Crystal, Space group, System, Method, Remark, Result
TiMoCu, P4/nmm, "Zr on the Ti site (ZrTi), 1-in-8 replacement", DFT (r2SCAN), -, "near-Fermi-level density of states (DOS, window half-width ≈ 0.4 eV) 0.528 states/eV per atom"
Hf5NbN6, R32, "neutral Hf on the Nb site (HfNb), 48-atom simulation cell, with respect to the elemental phases", DFT (r2SCAN), -, formation enthalpy -1.17 eV
(11-20)-oriented CsRbHCl surface, R3m, thickness t = 9.1 Å, DFT (PBEsol), -, γ_surf 0.21 J m-2
HfTaSe2Te2, P2/m, "ultrathin sheet, thickness of 3 layers", r2SCAN+D3(BJ), -, mean NN distance 2.681 Å; thickness excluding van der Waals radii 16.88 Å; mean spacing of neighbouring layers 6.599 Å
Cs2I3BrF2, I4mm, -, PBEsol+D3(BJ), -, conduction-band effective mass 0.41 m0
ScVF6, Fm-3m, "neutral interstitial Sc (Sc_{i}), cell size N_atoms = 32", DFT (r2SCAN), "doubtful: the run may have ended in a false, metastable or unconverged electronic or spin state", "near-Fermi-level density of states (DOS, window half-width ≈ 0.4 eV) 0.478 states/eV per atom; spin polarization around the Fermi energy 99.85 %"
Mg2AgInSe4, Cm, -, DFT (PBEsol), -, lowest optical phonon frequency at Γ (imaginary shown as negative) 21.44 cm^-1
(11-20)-oriented ordered Cd0.25Hg0.75Te surface, R3m, thickness t = 6.9 Å, DFT (LDA), -, valence band maximum below the vacuum level 5.15 eV
(110)-oriented TiNb2CN2 surface, I4/mmm, thickness t = 6.5 Å, HISS, doubtful: it includes the strain energy of another functional's geometry, γ_surf 1.70 J m-2
CuSO3, C2/m, "neutral vacancy on the Cu sublattice (VCu), 30-atom simulation cell, with respect to the elemental phases", SCAN+rVV10, doubtful: it includes the strain energy of another functional's geometry, formation enthalpy 2.42 eV
CsK2CdF5, Immm, "neutral K on the Cs site (KCs), cell size N_atoms = 36", DFT (r2SCAN), -, average outward relaxation of the first-neighbor shell around the defect -0.003 Å; maximum host-atom displacement Δr_max 0.456 Å
(10-10)-oriented Pt3Cu2 surface, P-3m1, thickness t = 9.4 Å, r2SCAN+SOC, doubtful: it includes the strain energy of another functional's geometry, γ_surf 2.13 J m-2
ordered Sr0.5Ca2.5Mg2, P4/mmm, -, SevenNet-l3i5 (machine-learned potential), -, GH 8.60 GPa; E_VRH 22.64 GPa; C11 27.45 GPa; C12 16.34 GPa; C13 18.22 GPa; C33 25.22 GPa
ZrTi2SnSe8, -, ultrathin sheet, DFT (LDA), -, work function 5.94 eV
Ta2W2MoRu5, P2/m, "Co on the Ru site (CoRu) (next to 2 Mo, 5 Ru, 2 Ta and 4 W), 1-in-15 replacement", DFT (r2SCAN), -, lattice constant a 6.872 Å; lattice parameter b 2.949 Å; c-axis lattice parameter 7.511 Å; average distance from the dopant site to its 13 nearest neighbors 2.825 Å; change in cell volume per atom -0.794 %
(11-20)-oriented CoPtNiSi3 surface, R3m, thickness t = 5.6 Å, optB88-vdW, "doubtful: the cells may differ in a second way, such as a distortion that only some of them made, so their differences needn't come from the stated change", "near-Fermi-level density of states (DOS, window half-width ≈ 0.2 eV) 0.634 states/eV per atom"
Sn2PtS6, C2/m, -, HSE06@PBE, -, calculated electronic band gap 1.97 eV
(001)-oriented Pd8GaGe2 surface, Immm, thickness t = 17.4 Å, MS1, -, "near-Fermi-level density of states (DOS, window half-width ≈ 0.2 eV) 0.389 states/eV per atom"
SrCaGaSi, Amm2, "La on the Ca site (LaCa), 1-in-7 replacement", DFT (r2SCAN), -, "near-Fermi-level density of states (DOS, window half-width ≈ 0.4 eV) 0.374 states/eV per atom"
MgTiNi4, F-43m, "neutral vacancy on the Mg sublattice (VMg), cell size N_atoms = 24", PBEsol+DMFT, -, max. long-lived d moment (PM state) 0.093 Bohr magnetons; maximum short-time (τ = 0) d-shell moment 1.661 Bohr magnetons
(100)-oriented Pt8Ni surface, I4/mmm, thickness t = 16.5 Å, hybrid DFT (HSE06), -, calculated electronic band gap 0.00 eV
(100)-oriented Ga5NP4 surface, Imm2, thickness t = 5.6 Å, HSE06@PBE, -, valence band maximum below the vacuum level 5.91 eV
Tl2CN2, P-1, -, AK13, -, calculated largest eigenvalue gap in the neighborhood of the Fermi level 2.936 eV; calculated energy gap between occupied and unoccupied states 2.936 eV
Sc5CuSe8, F-43m, -, PET-MAD-S 1.6 (machine-learned potential), -, GH 21.86 GPa; E_VRH 58.79 GPa; C11 82.82 GPa; C12 53.34 GPa; C44 28.46 GPa; largest normal-mode wavenumber at the simulation cell's Brillouin-zone center 290.7 cm^-1